Calculated properties

We ran r2SCAN+rVV10 on a free-standing (110) slab of tetragonal (P42/nmc) Hf0.5Zr0.5O2 with 4 cation layers (indexed on a 3.6 × 3.6 × 5.2 Å cell, Hf and Zr in alternate planes, in-plane lattice relaxed, with areas as cut, bare, held to its symmetry) (remark: this method missed its lab check; keeps its phase only while its symmetry is held) and found that its cation interlayer relaxation Δd_1,2 vs. bulk (counted from the surface inward, top and bottom averaged) is 4.0 % and its cation interlayer relaxation Δd_2,3 vs. bulk (counted from the surface inward, top and bottom averaged) is 1.9 %.

When an unsupported 6-cation-layer HfO2 (100) slab cleaved from the antipolar Pbca phase (Miller indices refer to a 10.0 × 5.2 × 5.0 Å cell, 1 O per 26 Å² cell on each surface replaced by 2 Cl each) is calculated with r2SCAN+rVV10 (remark: not checked against measurements), the cation interlayer relaxation Δd_1,2 vs. bulk (counted from the surface inward, top and bottom averaged) is 0.6 %, the cation interlayer relaxation Δd_2,3 vs. bulk (counted from the surface inward, top and bottom averaged) is 0.1 % and the cation interlayer relaxation Δd_3,4 vs. bulk (counted from the surface inward, top and bottom averaged) is 0.1 %.

When a free-standing (110) film of 6 cation layers cut from tetragonal (P42/nmc) ZrO2 (indexed on a 3.6 × 3.6 × 5.2 Å cell, at +3% biaxial strain, bare, held to its symmetry) is calculated with r2SCAN+rVV10 (remark: this method missed its lab check; keeps its phase only while its symmetry is held), the cation interlayer relaxation Δd_1,2 vs. bulk (counted from the surface inward, top and bottom averaged) is 2.0 %, the cation interlayer relaxation Δd_2,3 vs. bulk (counted from the surface inward, top and bottom averaged) is 1.1 % and the cation interlayer relaxation Δd_3,4 vs. bulk (counted from the surface inward, top and bottom averaged) is 0.8 %.